Calculations on a vacuum-separated HfO2 (001) slab containing 6 cation planes and constructed from the non-centrosymmetric orthorhombic structure (space group Pca2_1) (c polar, 52 Å² 1×2 cell, 2 × (OH⁻ on the P+ surface, H⁺ on the P− surface), 2 Sc replacing Hf in the outermost cation layer at P−, 1 oxygen vacancy per cell) with r²SCAN+rVV10 (remark: this method missed its lab check) yield a segregation energy from the film's middle (negative if favorable) of -0.423 eV per Sc.